Simulation summary

According to hybrid DFT (HSE06), Cd2Ga3VZn in C2/m has an E_f of 0.00 eV/atom.
At the rev-vdW-DF2 level, Sn substituting for Al in LuIrAl in P-62m (11.1% Sn) shows a density of electronic states g(E) within roughly 0.4 eV on either side of the Fermi level of 0.523 states/eV per atom.
At the WC level, the (001) Al6CoRh2Ru3 surface in Immm (12.5-Å-thick slab) shows a density of electronic states g(E) within roughly 0.2 eV on either side of the Fermi level of 0.544 states/eV per atom.
According to DFT (LDA), the (100) AgBiSn surface in I4mm (8.4-Å-thick slab) has a density of electronic states g(E) within roughly 0.2 eV on either side of the Fermi level of 0.511 states/eV per atom.